| formula | symmetry | system | functional | remark | result |
|---|---|---|---|---|---|
| IGZO (ZnInGaO$_{4}$) | #160 | point defect $\mathrm{Co_{Zn}}$, ordered configuration, charge state 0, spin S = 3/2, n$_{def}$ = 1 × 10²⁰ cm⁻³ | PBEsol (partly with r2SCAN force constants) + T-matrix and Boltzmann transport | the same calculation in r2SCAN missed its lab check; leaves out scattering by the defect's spin or reorientation; the real, disordered material conducts heat much less well; sensitive to a small gap between the defect's levels | mean phonon-defect scattering rate (0.5 THz) 0.00062 ns⁻¹; mean phonon-defect scattering rate (1 THz) 0.012 ns⁻¹; mean phonon-defect scattering rate (1.5 THz) 0.088 ns⁻¹; mean phonon-defect scattering rate (2 THz) 0.33 ns⁻¹; mean phonon-defect scattering rate (3 THz) 6.8 ns⁻¹; mean phonon-defect scattering rate (4 THz) 7.6 ns⁻¹ |
| monoclinic zirconium(IV) oxide | #14 | point defect $\mathrm{Si_{Zr}}$, 1×10²⁰ cm⁻³ neutral defects, Si displaced from the lattice site after relaxation | r2SCAN + T-matrix and Boltzmann transport | this method missed its lab check; the host's anharmonic force constants fit less well than usual | mean phonon-defect scattering rate (1.5 THz) 4.0 ns⁻¹; mean phonon-defect scattering rate (2 THz) 15 ns⁻¹; mean phonon-defect scattering rate (3 THz) 110 ns⁻¹; mean phonon-defect scattering rate (4 THz) 140 ns⁻¹; mean phonon-defect scattering rate (6 THz) 190 ns⁻¹; mean phonon-defect scattering rate (8 THz) 190 ns⁻¹ |
| 4H-carborundum | - | point defect $\mathrm{La_{Si}}$, 4H, Si(k) site, neutral charge state, 1 unpaired electron, defect concentration 1 × 10²⁰ cm⁻³ | HSE06 (partly with r2SCAN force constants) + T-matrix and Boltzmann transport | the same calculation in r2SCAN missed its lab check; leaves out scattering by the defect's spin or reorientation; from a small supercell, whose images affect the defect strongly; the force constants are rough | mean phonon-defect scattering rate (2 THz) 87 ns⁻¹; mean phonon-defect scattering rate (3 THz) 310 ns⁻¹; mean phonon-defect scattering rate (4 THz) 98 ns⁻¹; mean phonon-defect scattering rate (6 THz) 59 ns⁻¹; mean phonon-defect scattering rate (8 THz) 110 ns⁻¹; mean phonon-defect scattering rate (12 THz) 100 ns⁻¹ |
| zinc-blende GaAs | F-43m | Au on Ga's site, neutral, 2 unpaired electrons, 1e20 defects/cm³ | PBEsol (partly with r2SCAN force constants) + T-matrix and Boltzmann transport | the same calculation in r2SCAN missed its lab check; leaves out scattering by the defect's spin or reorientation; rough, as its electronic state depends on the k-points | mean phonon-defect scattering rate (0.5 THz) 0.43 ns⁻¹; mean phonon-defect scattering rate (1 THz) 24 ns⁻¹; mean phonon-defect scattering rate (1.5 THz) 140 ns⁻¹; mean phonon-defect scattering rate (2 THz) 64 ns⁻¹; mean phonon-defect scattering rate (3 THz) 54 ns⁻¹; mean phonon-defect scattering rate (4 THz) 60 ns⁻¹ |
| wurtzite zinc monoxide | #186 | point defect $\mathrm{C_{O}}$, q = +4, C relaxed off-site to a vacancy–interstitial-like geometry, no electron–phonon scattering, defect density 1e20 cm⁻³ | HSE06 (partly with r2SCAN force constants) + T-matrix and Boltzmann transport | the same calculation in r2SCAN missed its lab check on dopants that give free carriers; the defect's scattering is probably a little low; from a small supercell, whose images affect the defect strongly; rough, as an atom is too loosely held to be harmonic; the force constants are rough | mean phonon-defect scattering rate (1.5 THz) 170 ns⁻¹; mean phonon-defect scattering rate (2 THz) 110 ns⁻¹; mean phonon-defect scattering rate (3 THz) 180 ns⁻¹; mean phonon-defect scattering rate (4 THz) 170 ns⁻¹ |
| alpha-Ga2O3 | R-3c | N on O's site, charge +5, N relaxed off the site, like an interstitial beside a vacancy, no free-carrier scattering, 1e20 defects/cm³ | HSE06 (partly with r2SCAN force constants) + T-matrix and Boltzmann transport | the same calculation in r2SCAN missed its lab check on dopants that give free carriers; the defect's scattering is probably a little low | mean phonon-defect scattering rate (1.5 THz) 26 ns⁻¹; mean phonon-defect scattering rate (2 THz) 100 ns⁻¹; mean phonon-defect scattering rate (3 THz) 430 ns⁻¹; mean phonon-defect scattering rate (4 THz) 270 ns⁻¹; mean phonon-defect scattering rate (6 THz) 270 ns⁻¹; mean phonon-defect scattering rate (8 THz) 290 ns⁻¹ |
| α-aluminum(III) oxide | - | point defect $\mathrm{Si_{i}}$, defects of charge +2 at 1 × 10²⁰ cm⁻³, no scattering by free electrons or holes | r2SCAN + T-matrix and Boltzmann transport | this method missed its lab check on dopants that give free carriers; the defect's scattering is probably a little low | mean phonon-defect scattering rate (2 THz) 2.9 ns⁻¹; mean phonon-defect scattering rate (3 THz) 17 ns⁻¹; mean phonon-defect scattering rate (4 THz) 87 ns⁻¹; mean phonon-defect scattering rate (6 THz) 370 ns⁻¹; mean phonon-defect scattering rate (8 THz) 320 ns⁻¹; mean phonon-defect scattering rate (12 THz) 280 ns⁻¹ |
| monoclinic hafnium(IV) oxide | #14 | point defect $\mathrm{Cu_{Hf}}$, q = -2, S = 1/2, Cu relaxed off-site, no electron-phonon scattering, defect density 1e20 cm⁻³ | HSE06 (partly with r2SCAN force constants) + T-matrix and Boltzmann transport | the same calculation in r2SCAN missed its lab check on dopants that give free carriers; the defect's scattering is probably a little low; leaves out scattering by the defect's spin or reorientation; the host's anharmonic force constants fit less well than usual | mean phonon-defect scattering rate (1.5 THz) 7.1 ns⁻¹; mean phonon-defect scattering rate (2 THz) 24 ns⁻¹; mean phonon-defect scattering rate (3 THz) 71 ns⁻¹; mean phonon-defect scattering rate (4 THz) 79 ns⁻¹; mean phonon-defect scattering rate (6 THz) 90 ns⁻¹; mean phonon-defect scattering rate (8 THz) 100 ns⁻¹ |